DFT results

Q: What does r²SCAN+D3(BJ)-ATM give for the (010) surface of NbVC (space group C2/m) (7.5 Å film)?
A: The electronic DOS in a window of about ±0.2 eV centered on the Fermi energy is 0.635 states/eV per atom.

Q: What does r²SCAN give for Zr7TaHg8 (space group Fmmm) (close pair)?
A: The electronic DOS in a window of about ±0.4 eV centered on the Fermi energy is 0.837 states/eV per atom and the energy of the pair relative to the two isolated defects is -0.041 eV.

Task: estimate the r²SCAN result for HfRuFeGa (space group F-43m).
Answer: electronic DOS in a window of about ±0.2 eV centered on the Fermi energy 0.985 states/eV per atom, mean Fermi velocity ⟨vF⟩ 1.912 10⁵ m/s, spin polarisation of the electronic states near the Fermi level -90.60 % and maximum site-projected spin moment 1.364 μ_B

Task: estimate the SevenNet-l3i5 (machine-learned potential) result for La2Pd6Al (space group P-3m1).
Answer: G_VRH 24.60 GPa, Hill-averaged Young's modulus 68.58 GPa, elastic tensor component C11 156.1 GPa, elastic tensor component C12 88.87 GPa, elastic tensor component C13 88.67 GPa and elastic tensor component C33 129.6 GPa